Calculations on an isolated pair of neutral Te and Tl atoms (lowest electronic state found, head-on collision, by centre-of-mass energy) with scalar-relativistic PBE0 (remark: not checked against measurements; lacks spin-orbit coupling, which matters here) yield a distance of closest approach (at 1 eV) of 2.084 Å, a distance of closest approach (at 3 eV) of 1.990 Å, a distance of closest approach (at 10 eV) of 1.804 Å, a distance of closest approach (at 30 eV) of 1.572 Å and a distance of closest approach (at 100 eV) of 1.292 Å. Calculations on an isolated pair of neutral Si and Tc atoms (lowest electronic state found, head-on collision, by centre-of-mass energy) with scalar-relativistic CCSD(T) (remark: not checked against measurements) yield a distance of closest approach (at 1000 eV) of 0.522 Å and a distance of closest approach (at 3000 eV) of 0.352 Å. With scalar-relativistic Hartree-Fock, we obtain for a pair of neutral B and Pd atoms in vacuum (b = 0 trajectory on the lowest electronic state found, as a function of relative translational energy) (remark: not checked against measurements) a distance of closest approach (at 1000 eV) of 0.3851 Å and a distance of closest approach (at 3000 eV) of 0.2452 Å. Calculations on a pair of neutral Na and Sn atoms in vacuum (b = 0 trajectory on the lowest electronic state found, as a function of relative translational energy) with scalar-relativistic ωB97M-V (remark: not checked against measurements) yield a distance of closest approach (at 1000 eV) of 0.511 Å and a distance of closest approach (at 3000 eV) of 0.3409 Å. Calculations on a pair of neutral Si and In atoms in vacuum (b = 0 trajectory on the lowest electronic state found, as a function of relative translational energy) with scalar-relativistic LDA (remark: not checked against measurements) yield a distance of closest approach (at 1 eV) of 1.838 Å, a distance of closest approach (at 3 eV) of 1.734 Å, a distance of closest approach (at 10 eV) of 1.536 Å, a distance of closest approach (at 30 eV) of 1.290 Å, a distance of closest approach (at 100 eV) of 1.013 Å and a distance of closest approach (at 300 eV) of 0.786 Å. Calculations on a pair of neutral Cl and W atoms in vacuum (b = 0 trajectory on the lowest electronic state found, as a function of relative translational energy) with scalar-relativistic LDA (remark: not checked against measurements) yield a distance of closest approach (at 300 eV) of 0.822 Å, a distance of closest approach (at 1000 eV) of 0.588 Å and a distance of closest approach (at 3000 eV) of 0.4167 Å. With scalar-relativistic LDA, we obtain for a pair of neutral Ne and Sb atoms in vacuum (b = 0 trajectory on the lowest electronic state found, as a function of relative translational energy) (remark: not checked against measurements) a distance of closest approach (at 1000 eV) of 0.4989 Å and a distance of closest approach (at 3000 eV) of 0.3303 Å. With scalar-relativistic r²SCAN, we obtain for a pair of neutral Ge and Nb atoms in vacuum (b = 0 trajectory on the lowest electronic state found, as a function of relative translational energy) (remark: not checked against measurements) a distance of closest approach (at 1 eV) of 1.833 Å, a distance of closest approach (at 3 eV) of 1.750 Å, a distance of closest approach (at 10 eV) of 1.585 Å, a distance of closest approach (at 30 eV) of 1.363 Å, a distance of closest approach (at 100 eV) of 1.093 Å and a distance of closest approach (at 300 eV) of 0.844 Å. Calculations on a pair of neutral Ar and Rh atoms in vacuum (b = 0 trajectory on the lowest electronic state found, as a function of relative translational energy) with scalar-relativistic CCSD(T) (remark: not checked against measurements) yield a distance of closest approach (at 1 eV) of 2.056 Å, a distance of closest approach (at 3 eV) of 1.822 Å, a distance of closest approach (at 10 eV) of 1.566 Å, a distance of closest approach (at 30 eV) of 1.306 Å, a distance of closest approach (at 100 eV) of 1.026 Å and a distance of closest approach (at 300 eV) of 0.802 Å. Calculations on an isolated pair of neutral B and Tc atoms (lowest electronic state found, head-on collision, by centre-of-mass energy) with scalar-relativistic MP2 (remark: not checked against measurements) yield a distance of closest approach (at 1000 eV) of 0.3797 Å and a distance of closest approach (at 3000 eV) of 0.2383 Å. Calculations on a pair of neutral C and Ir atoms in vacuum (b = 0 trajectory on the lowest electronic state found, as a function of relative translational energy) with scalar-relativistic PBE0 (remark: not checked against measurements; lacks spin-orbit coupling, which matters here) yield a distance of closest approach (at 1 eV) of 1.261 Å, a distance of closest approach (at 3 eV) of 1.230 Å, a distance of closest approach (at 10 eV) of 1.151 Å, a distance of closest approach (at 30 eV) of 1.022 Å and a distance of closest approach (at 100 eV) of 0.834 Å. Calculations on an isolated pair of neutral O and Te atoms (lowest electronic state found, head-on collision, by centre-of-mass energy) with scalar-relativistic r²SCAN (remark: not checked against measurements) yield a distance of closest approach (at 1 eV) of 1.443 Å, a distance of closest approach (at 3 eV) of 1.399 Å, a distance of closest approach (at 10 eV) of 1.297 Å, a distance of closest approach (at 30 eV) of 1.146 Å, a distance of closest approach (at 100 eV) of 0.925 Å and a distance of closest approach (at 300 eV) of 0.688 Å. With scalar-relativistic Hartree-Fock, we obtain for an isolated pair of neutral H and Bi atoms (lowest electronic state found, head-on collision, by centre-of-mass energy) (remark: not checked against measurements) a distance of closest approach (at 300 eV) of 0.3911 Å, a distance of closest approach (at 1000 eV) of 0.2321 Å and a distance of closest approach (at 3000 eV) of 0.1349 Å. With scalar-relativistic PBE0, we obtain for a pair of neutral Al and Sc atoms in vacuum (b = 0 trajectory on the lowest electronic state found, as a function of relative translational energy) (remark: not checked against measurements) a distance of closest approach (at 1 eV) of 1.983 Å, a distance of closest approach (at 3 eV) of 1.803 Å, a distance of closest approach (at 10 eV) of 1.485 Å, a distance of closest approach (at 30 eV) of 1.214 Å, a distance of closest approach (at 100 eV) of 0.929 Å and a distance of closest approach (at 300 eV) of 0.647 Å. Calculations on a pair of neutral F and Ne atoms in vacuum (b = 0 trajectory on the lowest electronic state found, as a function of relative translational energy) with scalar-relativistic Hartree-Fock (remark: not checked against measurements) yield a distance of closest approach (at 1 eV) of 1.735 Å, a distance of closest approach (at 3 eV) of 1.488 Å, a distance of closest approach (at 10 eV) of 1.215 Å, a distance of closest approach (at 30 eV) of 0.904 Å, a distance of closest approach (at 100 eV) of 0.646 Å and a distance of closest approach (at 300 eV) of 0.4664 Å. With scalar-relativistic ωB97M-V, we obtain for a pair of neutral Y and Xe atoms in vacuum (b = 0 trajectory on the lowest electronic state found, as a function of relative translational energy) (remark: not checked against measurements) a distance of closest approach (at 1 eV) of 2.679 Å, a distance of closest approach (at 3 eV) of 2.347 Å, a distance of closest approach (at 10 eV) of 1.987 Å, a distance of closest approach (at 30 eV) of 1.651 Å, a distance of closest approach (at 100 eV) of 1.288 Å and a distance of closest approach (at 300 eV) of 0.977 Å. With scalar-relativistic Hartree-Fock, we obtain for an isolated pair of neutral Li and Ge atoms (lowest electronic state found, head-on collision, by centre-of-mass energy) (remark: not checked against measurements) a distance of closest approach (at 1 eV) of 1.721 Å, a distance of closest approach (at 3 eV) of 1.554 Å, a distance of closest approach (at 10 eV) of 1.242 Å, a distance of closest approach (at 30 eV) of 0.923 Å, a distance of closest approach (at 100 eV) of 0.658 Å and a distance of closest approach (at 300 eV) of 0.4516 Å. Calculations on a pair of neutral Tl and Bi atoms in vacuum (b = 0 trajectory on the lowest electronic state found, as a function of relative translational energy) with scalar-relativistic CCSD(T) (remark: not checked against measurements) yield a distance of closest approach (at 300 eV) of 1.088 Å. Calculations on a pair of neutral Cu and Ru atoms in vacuum (b = 0 trajectory on the lowest electronic state found, as a function of relative translational energy) with scalar-relativistic LDA (remark: not checked against measurements) yield a distance of closest approach (at 1 eV) of 1.708 Å, a distance of closest approach (at 3 eV) of 1.635 Å, a distance of closest approach (at 10 eV) of 1.473 Å, a distance of closest approach (at 30 eV) of 1.273 Å, a distance of closest approach (at 100 eV) of 1.035 Å and a distance of closest approach (at 300 eV) of 0.815 Å. Calculations on a pair of neutral Li and Nb atoms in vacuum (b = 0 trajectory on the lowest electronic state found, as a function of relative translational energy) with scalar-relativistic r²SCAN (remark: not checked against measurements) yield a distance of closest approach (at 1 eV) of 1.755 Å, a distance of closest approach (at 3 eV) of 1.559 Å, a distance of closest approach (at 10 eV) of 1.254 Å, a distance of closest approach (at 30 eV) of 0.988 Å, a distance of closest approach (at 100 eV) of 0.714 Å and a distance of closest approach (at 300 eV) of 0.501 Å. With scalar-relativistic LDA, we obtain for an isolated pair of neutral Te and Pb atoms (lowest electronic state found, head-on collision, by centre-of-mass energy) (remark: not checked against measurements) a distance of closest approach (at 300 eV) of 1.045 Å, a distance of closest approach (at 1000 eV) of 0.784 Å and a distance of closest approach (at 3000 eV) of 0.575 Å. With scalar-relativistic LDA, we obtain for an isolated pair of neutral Y atoms (lowest electronic state found, head-on collision, by centre-of-mass energy) (remark: not checked against measurements) a distance of closest approach (at 1 eV) of 1.980 Å, a distance of closest approach (at 3 eV) of 1.881 Å, a distance of closest approach (at 10 eV) of 1.691 Å, a distance of closest approach (at 30 eV) of 1.454 Å, a distance of closest approach (at 100 eV) of 1.168 Å and a distance of closest approach (at 300 eV) of 0.905 Å. With scalar-relativistic ωB97M-V, we obtain for a pair of neutral H and Au atoms in vacuum (b = 0 trajectory on the lowest electronic state found, as a function of relative translational energy) (remark: not checked against measurements) a distance of closest approach (at 1 eV) of 1.102 Å, a distance of closest approach (at 3 eV) of 1.040 Å, a distance of closest approach (at 10 eV) of 0.911 Å, a distance of closest approach (at 30 eV) of 0.744 Å, a distance of closest approach (at 100 eV) of 0.545 Å and a distance of closest approach (at 300 eV) of 0.3765 Å. With scalar-relativistic MP2, we obtain for a pair of neutral Co and Ta atoms in vacuum (b = 0 trajectory on the lowest electronic state found, as a function of relative translational energy) (remark: not checked against measurements) a distance of closest approach (at 300 eV) of 0.840 Å.